formula, space group, case, method, remark, result
tetragonal CoAl₂, "P4/mmm, #123", -, BEEF-vdW, -, density of states within about 0.4 eV of the Fermi level 0.465 states/eV per atom
SrAg3Ga, I4mm, "neutral Ga interstitial, 25-atom cell", BEEF-vdW, -, density of states within about 0.4 eV of the Fermi level 0.416 states/eV per atom
Ta2CuAl5, P4/mmm, "neutral Al vacancy (next to 6 Al, 2 Cu and 4 Ta), 32-atom cell", HSE, -, density of states within about 0.4 eV of the Fermi level 0.328 states/eV per atom
EuCuSb, P63/mmc, "neutral Sb interstitial, 24-atom cell", r²SCAN, "doubtful: the average over energy may be far from the value at the Fermi level itself, and can even change the other way", density of states within about 0.4 eV of the Fermi level 2.129 states/eV per atom; spin polarisation near the Fermi level 94.20 %
CoPdP, P4/nmm, "Mn substituting for Co, 1 in 8", GGA-PBEsol, -, density of states within about 0.4 eV of the Fermi level 0.406 states/eV per atom
Ca2GaAl, Cmcm, "In substituting for Al, 1 in 8", r²SCAN, -, density of states within about 0.4 eV of the Fermi level 0.561 states/eV per atom
TiV5Sb2, P-4m2, "neutral V-on-Ti antisite, 32-atom cell", r²SCAN+SOC, -, density of states within about 0.4 eV of the Fermi level 0.941 states/eV per atom
T′-type La326, -, "point defect N_O (4-fold site), 1 of 18 replaced", GGA-PBEsol, -, density of states within about 0.4 eV of the Fermi level 0.639 states/eV per atom; spin polarisation near the Fermi level -28.02 %; net spin moment of the cell 2.929 μB; largest spin moment on one atom 0.394 μB